Calculated properties

Compound  Space group  Theory  Average Bader volume of Hf [Å³]  Average Bader volume of Co [Å³]  Average Bader volume of Ge [Å³]
monoclinic hafnium cobalt germanide Hf3CoGe3  C2/m, no. 12  r²SCAN  14.7  14.4  19.8